Computed values

Task: estimate the optB88-vdW result for PtGe [P63/mmc].
Answer: average DOS within approximately ±0.2 eV of the Fermi level 0.475 states/eV per atom and mean Fermi speed 7.951 10⁵ m/s

Task: estimate the DFT-PBEsol result for Mn3CoGa4 [P4/mmm] (+1% biaxial strain in the (110) plane).
Answer: cell volume per atom 12.7 A^3/atom

Q: What does DFT-PBEsol give for monoclinic Ag2AlBiO4 [P2/m, No. 10]?
A: The low-frequency dielectric constant is 18.6.

Task: estimate the DFT-PBEsol result for orthorhombic NiCo3B2 [Fmm2, No. 42].
Answer: computed bandgap 0.00 eV

Q: What does DFT-PBEsol give for rhombohedral Re3PtS4Te4 [R3m, No. 160]?
A: The average DOS within approximately ±0.4 eV of the Fermi level is 0.389 states/eV per atom.

Q: What does DFT-PBEsol give for orthorhombic ordered Mg0.25Cd0.75Se0.75Te0.25 [Amm2, No. 38]?
A: The computed direct gap Eg,dir is 0.601 eV.

Task: estimate the DFT-r2SCAN result for tetragonal Zr3Pt4As4 [I-42m, No. 121] (with the lattice vectors of Zr3Pt4Sb4).
Answer: average electron effective mass 0.12 m_0

Task: estimate the DFT (LDA) result for NaLiBeGeSe4 [I-4] (+1% uniaxial strain along [001]).
Answer: average electron effective mass 0.60 m_0

Task: estimate the DFT-PBEsol result for PbHg2SeTe2 [I4/mmm].
Answer: average DOS within approximately ±0.2 eV of the Fermi level 0.420 states/eV per atom, modulus of rigidity (Hill average) 19.79 GPa, Young's modulus (Voigt–Reuss–Hill average) 52.94 GPa, C11 84.86 GPa, C12 56.06 GPa and C13 34.37 GPa

Task: estimate the DFT-r2SCAN result for tetragonal Hf5AlRh4 [P4/mmm, No. 123].
Answer: average DOS within approximately ±0.2 eV of the Fermi level 0.756 states/eV per atom

Task: estimate the DFT-PBEsol result for Ca2VInAl2S8 [P-42m].
Answer: frequency of the lowest Γ-point optical mode (negative values denote imaginary frequencies) 69.50 1/cm

Task: estimate the DFT-PBEsol result for orthorhombic Pt4CuAl3 [Pmmm, No. 47] (under 1.5 GPa pressure).
Answer: computed bandgap 0.00 eV

Q: What does DFT-r2SCAN give for cubic BaNbO3 ((110) plane strained biaxially by +1%)?
A: The ρ_calc is 6.627 g/cm^3, the average nearest-neighbor distance ⟨dNN⟩ is 2.220 Å, the minimum distance from Nb to its nearest neighbors is 2.052 Å, the largest Nb–ligand distance in the first coordination shell is 2.070 Å and the relative change in the (110) interplanar spacing is -0.812 %.

Q: What does r2SCAN+D3(BJ) give for orthorhombic W2VSnS8 [Imm2, No. 44] ((010) plane strained biaxially by -0.75%)?
A: The net magnetic moment μ is 0.11 μB per atom.

Q: What does DFT-PBEsol give for orthorhombic MnAg2 [Pnma, No. 62]?
A: The cell volume per atom is 15.8 A^3/atom.

Q: What does DFT-r2SCAN give for Co2Ni [Pnma]?
A: The net magnetic moment μ is 1.43 μB per atom.